Simulation summary

gallium nitride (GaN), Os_Ga center, charge +2, spin 1/2, about Cs symmetry, nucleus: Ga with 4 N at 1.92 to 2.03 Å, 3.29 Å from the atom with the most spin, mean of 2 alike; hybrid DFT (HSE06) (remark: the isotropic part lacks core polarization); ⁶⁹Ga A-tensor eigenvalue of least magnitude 26.8 MHz; intermediate-magnitude principal value of the ⁶⁹Ga hyperfine tensor 27.2 MHz; ⁶⁹Ga principal hyperfine coupling constant (largest in magnitude) 40.5 MHz